Calculations on Zn$_{4}$S$_{2}$TeSe (P$\bar{4}$m2) ((2+2) SL) with PET-OMat-S (machine-learned potential) yield a volume of 23.2 Å³/atom.
With PET-OMat-S (machine-learned potential), we obtain for Cd2SSe (C2/m) a volume of 22.4 Å³/atom.
With DFT-PBE, we obtain for In$_{2}$Al$_{2}$AsPSb$_{2}$ (Pmm2) ((1+1) SL) a volume of 28.8 Å³/atom.
With Stillinger-Weber (force field), we obtain for Hg4TeSSe2 (P3m1) (2 + 2 superlattice) a volume of 28.6 Å³/atom.
With SevenNet-0 (machine-learned potential), we obtain for SnPbGeSi (P$\bar{4}$m2) ((4+4) SL) a volume of 30.6 Å³/atom.
Calculations on TiPtGe2 (Pmn21) with PET-OMAD-S (machine-learned potential) yield a volume of 16.2 Å³/atom.
With GFN1-xTB (tight binding), we obtain for In$_{2}$GaN$_{3}$ (P3m1) a volume of 15.7 Å³/atom.
Calculations on TaNb$_{5}$N$_{6}$ (P$\bar{6}$2m) with DFT-PBEsol yield a volume of 10.4 Å³/atom.